## tausonite (strontium titanate), Ta replacing Ti (Ta_Ti), 1 in 8
WC results
remark: doubtful: it includes the strain energy of another functional's geometry
substitution energy: 0.61 eV

## hexagonal NbMoS₂Se₂ in P-6m2, #187, As replacing Se (As_Se), 1 in 8
rev-vdW-DF2 results
remark: doubtful: it includes the strain energy of another functional's geometry
substitution energy: 1.51 eV

## Si2N2O in Cmc21, Ge substituting for Si, 1 in 12
PET-OMat-S (machine-learned potential) results
substitution energy: 2.82 eV

## monoclinic sodium cuprate(III) in C2/m, #12, Zn replacing Cu (Zn_Cu), 1 in 6
PBE results
substitution energy: -0.43 eV

## monoclinic Ga₃Al₂P₃As₂ in Cm, #8, S replacing As (S_As) (next to 3 Al and 1 Ga), 1 in 6
PET-MAD-S 1.6 (machine-learned potential) results
substitution energy: -0.65 eV

## MgCdS2 in P4/mmm, I substituting for S (next to 2 Cd and 4 Mg), 1 in 16
PBEsol results
substitution energy: 1.29 eV

## tetragonal SnCuO₂ (tin copper oxide) in P4mm, #99, Cd replacing Cu (Cd_Cu), 1 in 8
PBE+D3(BJ) results
substitution energy: -1.17 eV

## Pt2AgZn in P4/mmm, Al substituting for Ag, 1 in 8
PBE results
substitution energy: -2.04 eV

## cubic boron nitride in F-43m, #216, Si replacing N (Si_N), 1 in 27
MACE-MPA-0 (machine-learned potential) results
substitution energy: 10.66 eV

## NaCl-type lanthanum monotelluride, I replacing Te (I_Te), 1 in 16
r2SCAN results
substitution energy: 1.20 eV

## tetragonal ordered InSb₀.₅As₀.₅ in P-4m2, #115, Sn replacing In (Sn_In), 1 in 16
r²SCAN+SOC results
remark: doubtful: it includes the strain energy of another functional's geometry
substitution energy: 0.79 eV

## GeSSe, As replacing Se (As_Se) in a sheet, 1 in 12
revPBE+D3 results
remark: doubtful
substitution energy: 1.22 eV